We ran r2SCAN+rVV10 shifted to the HSE06 gap on monoclinic C8H10CdClN5O2S2 (space group P21, No. 4) and found that its refractive index at 589 nm (at 8° from c) is 1.84, its refractive index at 589 nm (along b) is 1.87 and its refractive index at 589 nm (nearly perpendicular to the bc plane) is 2.03.